DFT results

At the r2SCAN level, fcc Cu(111) with 4.5 Cl atoms per nm², deposited at random and annealed (mean of 2 samples, 89 Å² surface cell) shows an avg. Cu-Cl bond length, deposit–substrate of 2.37 Å.